Calculated properties

Task: estimate the optB88-vdW//rev-vdW-DF2 result for the step in which adsorbed MoO(C2H5)F3 and adsorbed H react to give adsorbed MoOF3 and adsorbed C2H6 on Mo(110) (remark: the same calculation in rev-vdW-DF2 missed its lab check).
Answer: activation barrier from the separately adsorbed reactants 1.08 eV

Q: What does rev-vdW-DF2 give for the reaction Ru(EtCp)2* + O* → Ru(cyclo[C(CH2CH2)CHCHCHCH])(EtCp)* + OH* on Ru(10-11) (remark: this method missed its lab check)?
A: The activation barrier from the separately adsorbed reactants is 1.56 eV.